YCoRuGa2 (space group I-4m2) by DFT-r2SCAN => EFG V$_{zz}$ (Ru) 6.84 ×10²¹ V/m², ruthenium electric field gradient (EFG) asymmetry parameter 0.00, magnitude of the Ru quadrupole coupling constant 76.1 MHz, highest NQR transition frequency for Ru 22.8 MHz, EFG V$_{zz}$ (Ga) 5.34 ×10²¹ V/m², gallium electric field gradient (EFG) asymmetry parameter 0.94
MnV$_3$Zr$_2$ (space group No. 166) by DFT-r2SCAN => real part of the relative permittivity at 633 nm -7.7, imaginary relative permittivity (2nk) at 633 nm 30
Co2NiGe2 (space group Pmma) by DFT-r2SCAN => Co 3d PDOS per atom integrated over occupied states 8.0, centre of gravity of the occupied Co 3d states with respect to the Fermi energy -1.95 eV, Ni 3d PDOS per atom integrated over occupied states 8.9, centre of gravity of the occupied Ni 3d states with respect to the Fermi energy -1.89 eV, Ge 4s PDOS per atom integrated over occupied states 1.5, centre of gravity of the occupied Ge 4s states with respect to the Fermi energy -9.42 eV
wolframite-type NaO$_8$ScW$_2$ by DFT-r2SCAN => Sc 3d PDOS per atom integrated over occupied states 1.1, occupied Sc 3d band center relative to the valence band maximum -2.64 eV, W 5d PDOS per atom integrated over occupied states 3.0, occupied W 5d band center relative to the valence band maximum -3.85 eV, O 2p PDOS per atom integrated over occupied states 4.9, occupied O 2p band center relative to the valence band maximum -2.13 eV
Rh$_3$ScZn$_2$ (space group No. 164) by DFT-r2SCAN => ε$_2$^inter(3 eV) 14, ε$_2$^inter(5 eV) 9.1
Ag$_2$Cs$_2$Se$_3$ (space group No. 15) by r2SCAN+rVV10 => mean net atomic charge of Cs from Bader analysis 0.78 e, mean net atomic charge of Ag from Bader analysis 0.19 e, mean net atomic charge of Se from Bader analysis -0.65 e
FeSc$_4$Zn (space group No. 15) by DFT-r2SCAN => mean net atomic charge of Sc from Bader analysis 1.14 e, mean net atomic charge of Fe from Bader analysis -2.36 e, mean net atomic charge of Zn from Bader analysis -2.20 e
H$_6$InNaRb$_2$ (space group No. 225) by DFT-r2SCAN => convex hull distance ΔE$_{hull}$ 4 meV per atom, cohesive energy (E$_{coh}$) 2.10 eV per atom, D$_{calc}$ 3.31 g/cm^3
Mg$_3$MnPd$_4$ (space group No. 123) by DFT-r2SCAN => Mn 3d PDOS per atom integrated over occupied states 5.4, centre of gravity of the occupied Mn 3d states with respect to the Fermi energy -3.44 eV, Pd 4d PDOS per atom integrated over occupied states 9.6, centre of gravity of the occupied Pd 4d states with respect to the Fermi energy -3.35 eV
Am$_5$CeN$_6$ (space group No. 12) by DFT-HSE06 => calculated band gap 0.00 eV
FO$_3$TaZn (space group No. 2) by DFT-r2SCAN => F 2p PDOS per atom integrated over occupied states 5.7, occupied F 2p band center relative to the valence band maximum -3.36 eV
Al$_4$BaRu (space group No. 51) by DFT-r2SCAN => reflectance at 450 nm 45 %, reflectance at 550 nm 43 %, reflectance at 633 nm 44 %, reflectance at 650 nm 44 %
Au$_2$Pd$_8$Y (space group No. 12) by DFT-r2SCAN => ħω_p 3.80 eV, square root of the mean-square Fermi velocity 3.77 ×10⁵ m/s, bulk resistivity × electron mean free path 15.9 ×10⁻¹⁶ Ω m², min. plasma freq. 3.38 eV, largest principal plasma frequency 4.18 eV, ρ × λ (best axis) 14.4 ×10⁻¹⁶ Ω m²
Cs$_3$F$_9$KMg$_2$ (space group No. 164) by DFT-r2SCAN => mean atomic volume 16.9 A^3/atom
AlGaPd$_2$Sr (space group No. 129) by DFT-r2SCAN => EFG V$_{zz}$ (Sr) 0.73 ×10²¹ V/m², strontium electric field gradient (EFG) asymmetry parameter 0.00, magnitude of the Sr quadrupole coupling constant 5.36 MHz, highest NQR transition frequency for Sr 0.893 MHz, EFG V$_{zz}$ (Ga) 0.82 ×10²¹ V/m², gallium electric field gradient (EFG) asymmetry parameter 0.00
CoMnO$_6$Te (space group No. 102) by r2SCAN+U => bulk modulus K 203 GPa
Ag$_3$Au$_8$Zn$_2$ (space group No. 65) by DFT-r2SCAN => mean atomic volume 18.6 A^3/atom
Fe$_4$MoV$_{15}$ (space group No. 123) by DFT-r2SCAN => N(E$_F$) 0.90 per eV per atom
CLa$_5$O$_4$ (space group No. 87) by DFT-r2SCAN => product of resistivity and electron mean free path along the least favourable axis 15.1 ×10⁻¹⁶ Ω m²
C$_4$H$_{14}$CdCl$_4$N$_2$ (space group No. 14) by r2SCAN+rVV10 => second-order elastic constant C$_{11}$ 41.1 GPa, second-order elastic constant C$_{12}$ 13.4 GPa, second-order elastic constant C$_{13}$ 19.0 GPa, second-order elastic constant C$_{22}$ 43.2 GPa, second-order elastic constant C$_{23}$ 21.6 GPa, second-order elastic constant C$_{33}$ 34.3 GPa
Ag$_5$F$_4$O (space group No. 87) by DFT-r2SCAN => avg. Bader vol. (Ag) 16.8 Å3, avg. Bader vol. (O) 10.7 Å3, avg. Bader vol. (F) 11.7 Å3
Ag$_2$CuZn (space group No. 44) by DFT-r2SCAN => product of resistivity and electron mean free path along the least favourable axis 10.9 ×10⁻¹⁶ Ω m²
NaSr2BiS4 (space group Imma) by r2SCAN shifted to the HSE06 gap with spin–orbit coupling => calculated optical absorption onset relative to E$_g$ 0.09 eV, photon energy at which the direct absorption coefficient reaches 10 μm⁻¹ 2.54 eV, linear absorption coefficient (direct transitions, 589 nm) 0.00 per μm, ideal solar cell efficiency for a 0.5 μm thick absorber with direct absorption only 17.7 %
Ba$_2$PdS$_6$U (space group No. 12) by DFT-r2SCAN => r2SCAN-calculated gap in the absence of spin-orbit effects 0.54 eV
C₂₀H₁₅AuN₂Sn (space group C2/c) by r2SCAN+rVV10 => hole effective mass along the b axis 2.9 m_e, effective mass of holes in a direction inclined at 21° to [10−1] 13 m_e, effective mass of holes in a direction inclined at 17° to [101] 20 m_e
Ce$_2$NaS$_6$Tl$_3$ (space group No. 12) by r2SCAN+rVV10 => avg. Bader vol. (Na) 9.6 Å3, avg. Bader vol. (Tl) 29.8 Å3, avg. Bader vol. (Ce) 18.5 Å3, avg. Bader vol. (S) 30.2 Å3
Fe2Rh (space group Cmcm) by DFT-r2SCAN => avg. Bader vol. (Fe) 11.1 Å3, avg. Bader vol. (Rh) 16.4 Å3
Fe$_6$Ga$_6$Mg (space group No. 71) by DFT-r2SCAN (remark: metallic, and in good metals electrons carry most of the heat) => bulk-to-shear modulus ratio 1.85, longitudinal sound velocity 5.33 km s⁻¹, sound velocity v$_T$ (shear mode) 2.99 km s⁻¹, mean sound speed 3.32 km s⁻¹, Θ$_D$ 411 K, glass limit of κ$_{lat}$ 1.1 W/(m K)
Ag$_8$Cu$_4$La (space group No. 139) by DFT-r2SCAN => ε$_2$^inter(3 eV) 7.5, ε$_2$^inter(5 eV) 4.4
Na$_2$O$_2$Se$_2$U (space group No. 12) by r2SCAN shifted to the HSE06 gap with spin–orbit coupling => index of refraction at 18° to the a-axis for a wavelength of 589 nm 2.19, refractive index for 589 nm light polarised parallel to the b-axis 3.06, refractive index at 589 nm at 15° to the c axis 3.15
Ge$_4$KPt$_4$ (space group No. 97) by DFT-r2SCAN => ħω_p 3.22 eV, square root of the mean-square Fermi velocity 7.49 ×10⁵ m/s, bulk resistivity × electron mean free path 35.6 ×10⁻¹⁶ Ω m², min. plasma freq. 3.08 eV, largest principal plasma frequency 3.50 eV, ρ × λ (best axis) 29.8 ×10⁻¹⁶ Ω m²
Au$_2$CuPd$_2$ (space group No. 12) by DFT-r2SCAN => EFG V$_{zz}$ (Cu) -0.37 ×10²¹ V/m², copper electric field gradient (EFG) asymmetry parameter 0.14, magnitude of the Cu quadrupole coupling constant 1.96 MHz, highest NQR transition frequency for Cu 0.982 MHz